First-principles data

HfEr2S5 [Pnma], Nb replacing Hf (Nb_Hf) / r2SCAN with HSE06 band edges / zero phonon line (hole capture at charge 0) 1.29 eV / relaxation energy (hole capture at charge 0) 0.25 eV / mean phonon energy (hole capture at charge 0) 30 meV / lower bound on the Huang Rhys factor (hole capture at charge 0) 8.3 / classical barrier to nonradiative capture (hole capture at charge 0) 1.08 eV / emission peak if radiative (hole capture at charge 0) 1.04 eV
AlCoDy3S7(10-10) surface [P63], S-terminated, with S and Dy beneath / r2SCAN / surface energy 0.79 J/m²